Computed values

Compound  Space group  Method  Voigt–Reuss–Hill shear modulus [GPa]  Hill-averaged Young's modulus [GPa]  Single-crystal elastic constant C11 [GPa]  Single-crystal elastic constant C12 [GPa]  Single-crystal elastic constant C44 [GPa]  ν_H
HfNbAl₄ intermetallic  No. 216  PET-MAD-S 1.6 (machine-learned potential)  102.0  243.3  273.2  61.24  99.47  0.193